DFT results

We ran PBEsol on PtSr2O4 (space group Cmmm) and found that its bulk modulus B is 98 GPa.
When Mo3Ti3Ge2Si (space group P-62m) is calculated with HSE06, the volume is 15.2 Å3/atom.
We ran PBEsol on SnSrBa2Se3S (space group Pm) and found that its Debye temperature derived from elastic moduli is 229.7 K.
When Ba3Zn2 (space group P-3m1) is calculated with WC, the formation energy from the elements is 0.18 eV atom⁻¹.
When ordered MgSe0.4Te0.6 (space group I-4m2) (under uniaxial strain of +0.8% in the [001] direction) is calculated with LDA, the volume is 30.1 Å3/atom.
We ran GFN1-xTB (tight binding) on PbTe2 (space group Pnnm) and found that its volume is 33.6 Å3/atom.
We ran HSE06 on Al3In3Sb5As (space group P3m1) and found that its calculated smallest valence-to-conduction band gap at the same k-point is 0.456 eV.
We ran SCAN+rVV10 on KGaO2 (space group P63/mmc) and found that its formation energy from the elements is -1.99 eV atom⁻¹.